DFT results

At the PBEsol at r2SCAN's lattice level, a native O interstitial in monoclinic gallia (charge +1, at a 3-fold site of O, C1 symmetry, local vibrational mode: the only one, mainly a stretch of O-O) (remark: its lab check passed, but had no case like this) shows a harmonic vibrational wavenumber of 1104 cm^-1. At the PBEsol level, the band of the Ge-Si stretch of SiH2 bonded to C and Ge (mixed with the motion of the slab's own bonds; one mode per cell) at the reacting site after the step SiH3CH3(g) → SiH2CH3* + H* (at the two atoms of one dimer (bare Si and bare Ge)) on clean 2×1-reconstructed Si(001) surface (2.4 nm² cell) (remark: the product may have lower forms) shows an ω_harm of 345 cm^-1. At the rev-vdW-DF2 level, the band of the Si-O stretch of OH bonded to Si (mixed with the bend of OH bonded to Si; motion of the slab's own bonds; 4 modes per cell) at the reacting site before the step O-H* + RuCp2 → O-Ru(C5H5)* + CpH on α-cristobalite SiO2(101) slab bearing 4.9 single silanols (≡Si-OH) per square nanometer of surface (1.6 nm² cell) (remark: such values missed their lab check in r2SCAN+rVV10) shows an intensity-weighted band centre (harmonic) of 893 cm^-1. According to r2SCAN+rVV10, the band of the Si-Cl stretch of Cl bonded to Si (mixed with the motion of the slab's own bonds; one mode per cell) at the reacting site after the step O-H* + SiH2Cl2 → O-SiH2Cl* + HCl on α-Al2O3(0001) (hydroxylated, bridging OH: 15.3 nm⁻²) (1.4 nm² cell) (remark: such values missed their lab check in r2SCAN+rVV10; the product may have lower forms; less sure, as it couples to atoms that were held) has an ω_harm of 489 cm^-1. According to r²SCAN, substitutional C on the O site paired with substitutional Si on the Zr site in baddeleyite (zirconium oxide) (charge +4, at a 3-fold site of O, C1 symmetry, local vibrational mode: the 2nd highest of 3, mainly a stretch of O-C) (remark: its lab check passed, but had no case like this) has a harmonic vibrational wavenumber of 1360 cm^-1, a harmonic LVM frequency (defect carbon as ¹³C instead of ¹²C) of 1325 cm^-1 and an ω_harm (¹⁶O→¹⁸O, one O at 1.30 Å from defect C) of 1338 cm^-1. At the rev-vdW-DF2 level, the band of the O-H stretch of hydrogen-bonded OH bonded to two Hf (one mode per cell) at the reacting site before the step O-H* + SiMe2(NMe2)2 → O-SiMe2(NMe2)* + HNMe2 on hydroxylated monoclinic HfO2(-111), with 2.3 terminal OH and 2.3 bridging OH per nm² (1.3 nm² cell) (remark: such values missed their lab check in r2SCAN+rVV10) shows an ω_harm of 2949 cm^-1. According to r²SCAN, substitutional B on the Ga site paired with a Ga monovacancy in alpha-gallium(III) nitride (charge -3, C1 symmetry, further mode above the host's phonon bands: the 2nd highest of 2, largest on an N with 3 Ga as neighbours) (remark: the defect has a further local mode, which wasn't calculated; further local modes may be missing) has a harmonic vibrational wavenumber of 792 cm^-1. According to r²SCAN, substitutional Al on the Ga site paired with substitutional N on the O site in indium gallium zinc oxide [No. 10] (Ga and Zn ordered in rows, charge +2, C1 but nearly Cs symmetry, local vibrational mode: the 2nd highest of 4 found about its light atoms) (remark: its lab check passed, but had no case like this; the defect has a further local mode, which wasn't calculated) has a harmonic vibrational wavenumber of 796 cm^-1. According to rev-vdW-DF2, the band of the symmetric N-H stretch of NH2 bonded to Hf and Si (one mode per cell) at the reacting site after the step N-H* + Hf(NMe2)4 → N-Hf(NMe2)3* + HNMe2 on β-Si3N4(0001) with 6.0 NH2 and 6.0 NH per nm² (1.5 nm² cell) (remark: such values missed their lab check in r2SCAN+rVV10; the product may have lower forms) has an ω_harm of 3338 cm^-1. At the PBEsol level, the band of the bend of OH bonded to Si (the lower in wavenumber of 2 such; 11 modes per cell) on 4H-SiC(0001), with one OH on each top Si atom (1.0 nm² cell) (remark: an idealized termination) shows an intensity-weighted band centre (harmonic) of 991 cm^-1. At the r2SCAN+rVV10 level, the band of the antisymmetric deformation of CH3 bonded to C (mixed with the antisymmetric deformation of CH3 bonded to N; scissor of CH2 bonded to C and N; 5 modes per cell) at the reacting site after the step N-H* + Hf(NEtMe)4 → N-Hf(NEtMe)3* + HNEtMe on AlN(10-10) with NH2 and H coadsorbed one per site on all first-layer Al and N atoms respectively (0.9 nm² cell) (remark: noisy force constants; the product may have lower forms) shows an intensity-weighted band centre (harmonic) of 1470 cm^-1 and a harmonic vibrational frequency upon H-to-D isotopic substitution of 1056 cm^-1. At the PBEsol at r2SCAN's lattice level, a Zr monovacancy paired with a H interstitial defect in hafnium zirconate [No. 7] (polar orthorhombic phase, Hf and Zr in alternate (001) planes, charge -3, C1 symmetry, local vibrational mode: the highest of 2, mainly a stretch of O-H) shows a harmonic vibrational wavenumber of 3588 cm^-1.